{"formula": "MnVO3F", "sg": "Cmcm", "xc": "PBE+U", "volume [Å³ per atom]": 11.4}
{"formula": "ordered Zr₀.₅Ti₀.₅Ge", "sg": "P2/m", "xc": "DFT-PBEsol", "volume [Å³ per atom]": 17.1}
{"formula": "CaTiO₃ (calcium titanium trioxide)", "sg": "Pm3̄m", "case": "on the lattice of PbTiO3", "xc": "DFT-PBE", "bulk modulus [GPa]": 132, "measured": "CaTiO3 (perovskite, Pnma): bulk modulus 177 GPa (isotropic aggregate)"}
{"formula": "IrPd₂NiSi₄", "sg": "Pm", "xc": "PET-OMat-S (machine-learned potential)", "volume [Å³ per atom]": 14.2}